DFT results

tetragonal Cu2Ca3O4Br2 (space group I4/mmm), for T = 600 K / r2SCAN+rVV10 / phononic part of the thermal conductivity for heat flow along the crystallographic a axis: 2.9 W m-1 K-1 / lattice thermal conductivity along the b axis: 2.9 W m-1 K-1
rhombohedral As2Te2S (space group R-3m), electrons / r2SCAN + SOC (remark: The undoped crystal's own electrons and holes change the coefficient by 10 μV/K or more up to 10¹⁸ per cm³ at 600 K and up to 10¹⁹ at 900 K, and the second set's often at heavier doping and lower temperature too. Those values hang on the gap, and on giving electrons and holes the same relaxation time. r2SCAN usually makes a gap too narrow. HSE06 gives these bands a gap of 0.81 eV) / Seebeck coefficient at 600 K and a carrier concentration of 1e+18 cm⁻³: -444 uV/K / Seebeck coefficient at 600 K and a carrier concentration of 1e+19 cm⁻³: -281 uV/K / Seebeck coefficient at 600 K and a carrier concentration of 1e+20 cm⁻³: -159 uV/K / Seebeck coefficient at 600 K and a carrier concentration of 1e+21 cm⁻³: -91 uV/K